Task: estimate the r2SCAN result for VFeP [P2<sub>1</sub>/m, no. 11].
Answer: net spin moment 0.00 Bohr magnetons per atom

Q: What does r2SCAN+rVV10 give for C9H11ClCu2O10 [Cmcm]?
A: The net spin moment is 0.00 Bohr magnetons per atom.

Q: What does r2SCAN give for Ba<sub>2</sub>Rh<sub>3</sub>O<sub>8</sub> [C2/m, no. 12]?
A: The net spin moment is 0.00 Bohr magnetons per atom.

Q: What does r2SCAN+U give for VOF [Pmn2<sub>1</sub>, no. 31]?
A: The net spin moment is 0.67 Bohr magnetons per atom.

Q: What does r2SCAN+U+rVV10 give for Cs2MoBr4Cl2 [C2/m]?
A: The net spin moment is 0.00 Bohr magnetons per atom.

Q: What does r2SCAN give for BaEu2F8 [C2/m]?
A: The net spin moment is 0.00 Bohr magnetons per atom.

Task: estimate the r2SCAN result for La4Rh [Pm].
Answer: net spin moment 0.12 Bohr magnetons per atom

Q: What does r2SCAN+U give for SrMo3O6(PO4)2 [P21/m]?
A: The net spin moment is 0.00 Bohr magnetons per atom.

Task: estimate the r2SCAN result for MnPd<sub>2</sub>Au [P4/mmm, no. 123].
Answer: net spin moment 1.14 Bohr magnetons per atom

Q: What does r2SCAN give for TaCrP [Pnma, no. 62]?
A: The net spin moment is 0.60 Bohr magnetons per atom.

Q: What does r2SCAN give for ScMg [Pmmn, no. 59]?
A: The net spin moment is 0.12 Bohr magnetons per atom.

Q: What does r2SCAN give for CoPd [Cmmm]?
A: The net spin moment is 1.21 Bohr magnetons per atom.
Measurements on CoPd (Fm-3m) find a saturation moment per atom of 1.16 μB (extrapolated to 0 K and infinite field, magnetic induction).